Calculated properties

According to r2SCAN+rVV10, the reaction Ru(tmm)(CO)3 → Ru(tmm)(CO)2* + CO (Ru(tmm)(CO)3 = tricarbonyl(trimethylenemethane)ruthenium) at a full inhibitor layer of butylphosphonic acid (bound by BuPO3H2 → PC4H10O3* + H*; 2.8 per nm²), less one molecule per cell, on wurtzite CoO(0001) with 5.7 bridging OH per nm² (a model of native cobalt oxide) (surface cell area 1.40 nm²) (remark: not checked against measurements; a product has no bond to the surface, and might desorb) has a reaction energy with the products still adsorbed, referenced to the separated reactants of 0.07 eV.
According to ωB97M-V//r2SCAN+rVV10, the reaction C10H23Si* + H2 → C10H24Si + H* at a full inhibitor layer of (dimethylamino)dimethyl(octyl)silane (bound by SiMe2(nOct)(NMe2) + H* → SiC10H23* + C2H7N; 2.8 per nm²) on a-SiO2 with an OH site density of 4.1 sites/nm² (surface cell area 1.45 nm²) (remark: r2SCAN+rVV10 missed its lab check on layers' densities and losses; one patch of a glass that a learned potential made; the reference surface relaxed to a lower form; the slab has a lower form) has a reaction energy with the products still adsorbed, referenced to the separated reactants of 0.97 eV, a reaction energy from the separated reactants to the separated products of 2.16 eV and a ΔE_des (gaseous product) of 1.19 eV.
According to rev-vdW-DF2//r2SCAN+rVV10, the reaction O-H* + Ru(acac)3 → O-Ru(acac)2* + Hacac (Ru(acac)3 = tris(acetylacetonato)ruthenium) on amorphous Al2O3 with 7.2 OH per nm² (2.22 nm² cell) (remark: not checked against measurements; one patch of a glass that a learned potential made; other bonds change too; the product isn't quite the equation's; the slab has a lower form) has a reaction energy from the separated reactants to the separated products of 0.83 eV.
According to r2SCAN+rVV10, the reaction MoO2Cl2 → MoO2Cl* + Cl* at a full inhibitor layer of (dimethylamino)trimethylsilane (bound by SiMe3(NMe2) → SiC5H14N* + ½ H2; 2.2 per nm²), less one molecule per cell, on clean (10-10) surface of ruthenium (surface cell area 0.92 nm²) (remark: not checked against measurements; its electronic state is in doubt; r2SCAN+rVV10's magnetism here may be an artefact) has a reaction energy with the products still adsorbed, referenced to the separated reactants of -4.57 eV.
According to ωB97M-V//r2SCAN+rVV10, the reaction HfCl4 → HfCl3* + Cl* at a full inhibitor layer of phenylphosphonic acid (bound by PhPO3H2 + OH* → PC6H5O3* + H* + H2O; 3.3 per nm²), less one molecule per cell, on amorphous HfO2 with 6.7 OH per nm² (1.19 nm² cell) (remark: not checked against measurements; in the adsorbed product the ligand only bridges to the surface; one patch of a glass that a learned potential made) has a reaction energy with the products still adsorbed, referenced to the separated reactants of -1.38 eV.
At the r2SCAN+rVV10 level, the reaction [C6H5N]H* + Mn(iPr-amd)2 → [C6H5N]Mn(iPr-amd)* + HiPr-amd (Mn(iPr-amd)2 = bis(N,N'-diisopropylacetamidinato)manganese) at a full inhibitor layer of aniline (bound by aniline → C6H6N* + ½ H2; 4.5 per nm²), less one molecule per cell, on bare TiN(100) (1.78 nm² cell) (remark: not checked against measurements) shows a reaction energy with the products still adsorbed, referenced to the separated reactants of 1.67 eV.
According to optB88-vdW//r2SCAN+rVV10, the reaction C2H3O2* + H2 → AcOH + H* at a full inhibitor layer of acetic acid (bound by AcOH → C2H3O2* + ½ H2; 6.8 per nm²) on bare Co(0001) (1.47 nm² cell) (remark: r2SCAN+rVV10 missed its lab check on layers' densities and losses; other bonds change too) has a reaction energy from the separated reactants to the separated products of 0.53 eV and a ΔE_des (gaseous product) of 0.64 eV.
At the optB88-vdW//r2SCAN+rVV10 level, the reaction Mo(MeCp)(CO)2(NO) → Mo(MeCp)(CO)(NO)* + CO (Mo(MeCp)(CO)2(NO) = dicarbonyl(methylcyclopentadienyl)(nitrosyl)molybdenum) on a-MoO3 with 4.1 OH/nm² (Mo native oxide model) (surface cell area 1.46 nm²) (remark: not checked against measurements; one patch of a glass that a learned potential made; other bonds change too) shows a reaction energy from the separated reactants to the separated products of -0.05 eV.
At the rev-vdW-DF2//r2SCAN+rVV10 level, the reaction [C6H12BO2]* + MoCl5 → Cl* + [C6H12BO2]MoCl4* at a full inhibitor layer of pinacolborane (bound by HBpin → BC6H12O2* + ½ H2; 2.7 per nm²) on clean (110) surface of tungsten (surface cell area 1.48 nm²) (remark: not checked against measurements; other bonds change too) shows a reaction energy with the products still adsorbed, referenced to the separated reactants of -4.23 eV.
According to r2SCAN+rVV10, the reaction Ru(EtCp)* + H2 → RuH* + EtCpH on amorphous Si3N4 with 4.3 NH2 and 4.3 NH per nm², carrying the product of N-H* + Ru(EtCp)(NC4H4) → N-Ru(EtCp)* + pyrrole (1.16 nm² cell) (remark: not checked against measurements; its edge-sharing tetrahedra may be unusually reactive; one patch of a glass that a learned potential made; the precursor's own reaction is doubtful; the slab has a lower form) has a reaction energy with the products still adsorbed, referenced to the separated reactants of 0.48 eV, a reaction energy from the separated reactants to the separated products of 3.06 eV, a reaction energy from the separated reactants to the separated products, with the surface annealed of 2.76 eV and a ΔE_des (gaseous product) of 2.58 eV.
At the rev-vdW-DF2//r2SCAN+rVV10 level, the reaction MoO2Cl2 → MoO2Cl* + Cl* at a full inhibitor layer of butanethiol (bound by BuSH → C4H9S* + ½ H2; 5.6 per nm²) on clean (110) surface of copper (surface cell area 1.08 nm²) (remark: not checked against measurements; the inhibitors move aside, over an unknown barrier) shows a reaction energy with the products still adsorbed, referenced to the separated reactants of 0.01 eV.
At the rev-vdW-DF2//r2SCAN+rVV10 level, the reaction [C4H9S]* + AlCl3 → Cl* + [C4H9S]AlCl2* at a full inhibitor layer of butanethiol (bound by BuSH → C4H9S* + ½ H2; 5.9 per nm²), less one molecule per cell, on clean (110) surface of molybdenum (surface cell area 1.54 nm²) (remark: not checked against measurements; other bonds change too) shows a reaction energy with the products still adsorbed, referenced to the separated reactants of -1.91 eV.